Computed values

[r2SCAN+rVV10] Rb₂PbZnI₆ (R3): energy above the convex hull = 94 meV/atom, atomization energy per atom = 2.55 eV atom⁻¹, density = 4.42 g/cm^3, energy of formation including the spin-orbit interaction = -1.007 eV atom⁻¹
[DFT (r2SCAN)] Zr2CuAs (Amm2): unscreened Drude plasma energy = 3.81 eV, minimum Drude plasma frequency over polarization directions = 3.14 eV, lowest plasmon energy = 17.33 eV, opaque-surface solar absorptance α_sol = 52 %, visible light transmittance of a 10 nm film = 27 %, spectral extent of optical hyperbolicity = 0.00 eV
[DFT (r2SCAN)] La₁₁Rh₄Ga₉ (Cmmm): nearest-neighbour spacing d(Ga–Ga) = 2.76 angstrom, shortest Rh–Ga bond length = 2.79 angstrom, shortest La–Rh bond length = 2.80 angstrom, shortest La–Ga bond length = 3.25 angstrom
[DFT (r2SCAN)] AgMgSn2Se4 (P2/m): Ag-site V_zz = 0.83 ×10²¹ V/m², EFG asymmetry (Ag) = 0.61, Mg-site V_zz = 0.18 ×10²¹ V/m², EFG asymmetry (Mg) = 0.34, magnitude of e²qQ/h at the Mg site = 0.853 MHz, highest nuclear quadrupole resonance frequency of magnesium = 0.250 MHz
[r2SCAN+U] Na₃Co(CO₃)(PO₄) (P2₁): computed bandgap = 3.7 eV
[DFT (r2SCAN)] Ca2Pd2Pt (C2/c): Pd 4d orbital occupancy per atom = 9.6, mean energy of the filled palladium 4d states measured from the Fermi level = -2.73 eV, Pt 5d orbital occupancy per atom = 9.3, mean energy of the filled platinum 5d states measured from the Fermi level = -2.63 eV
[DFT (r2SCAN)] YCu₅S₄ (Immm): splitting of the top two valence bands = 0.09 eV
[r2SCAN+U] C-type FeP₃O₉: modulus of rigidity = 49.1 GPa, Young's modulus E = 115 GPa, Poisson's ratio = 0.17, density = 3.05 g/cm^3, hydrostatic bulk modulus = 56.3 GPa, elastic anisotropy (universal index) = 0.27; vs experiment: FeP3O9 (amorphous): density = 2.8 g/cm³ (melt-quenched glass)
[r2SCAN+rVV10] V₃O₂Te₄ (C2/m): C44 = 27.3 GPa, C55 = 7.6 GPa, C66 = 4.5 GPa, C15 = 3.8 GPa, C25 = 3.9 GPa, C35 = 11.2 GPa
[r2SCAN+rVV10] Ca₃LaSe₄ (I4/mmm): resistivity × MFP, worst axis = 38.2 ×10⁻¹⁶ Ω m²
[r2SCAN+U] CsYbCoO3 (Cmcm): hole effective mass along a = 1.6 m_0, effective hole mass along the crystallographic c axis = 1.9 m_0
[r2SCAN+rVV10] C14H13BrN2OS (P-1): volume per atom = 11 Å^3/atom